Calculated properties

compound	case	functional	remark	activation barrier [eV]	reverse barrier [eV]
otherwise clean Ge(001)-(2×1) surface	reaction SiH2Cl* → SiH2* + Cl* (decomposition of an adsorbed fragment; the group's Cl moves to a surface Ge atom that is three or more bonds from its site, and its Si atom bonds to a surface Ge atom that is two bonds from its site) at the two atoms of one dimer (Ge-SiH2Cl and Ge-Cl), 2.56 nm² cell	RPBE//r2SCAN+rVV10	r2SCAN+rVV10 missed its lab check on barriers; a higher saddle may lie on the way; a state with two lone dangling bonds may have a lower, spin-polarized form; other bonds change too	1.45	0.65